Computed values

r2SCAN gives monoclinic HfSrGe$_2$O$_7$ (space group C2, no. 5) a mean on site force constant (Sr) of 143 N/m, a mean on site force constant (Hf) of 381 N/m, a mean on site force constant (Ge) of 582 N/m and a mean on site force constant (O) of 258 N/m.

r2SCAN gives MnAu4 (space group I4/m) a mean on site force constant (Mn) of 75 N/m and a mean on site force constant (Au) of 100 N/m.

r2SCAN+rVV10 gives orthorhombic BaNa$_4$Cl$_6$ (space group Cmcm, no. 63) a mean on site force constant (Na) of 38 N/m, a mean on site force constant (Ba) of 83 N/m and a mean on site force constant (Cl) of 47 N/m.

r2SCAN predicts that monoclinic Sc$_4$Y$_3$LaO$_{12}$ (space group Pm, no. 6) has a mean on site force constant (La) of 214 N/m, a mean on site force constant (Y) of 205 N/m, a mean on site force constant (Sc) of 274 N/m and a mean on site force constant (O) of 169 N/m.